First-principles data

[r2SCAN+rVV10] F/Si(100)-(2×1) (1 ML, one F per dimer atom), C atom (in CF2; bonded to 2 F, and to 2 Si of the surface) of reacted CF2 (inserted into a surface Si-Si bond), areal coverage of 0.85 per square nanometer (remark: other products may be lower): r(C-F) = 1.39 Å, C(adsorbate)-Si(surface) bond distance = 1.94 Å, vertical distance above the highest heavy atom of the adsorbate-free surface = -0.5 Å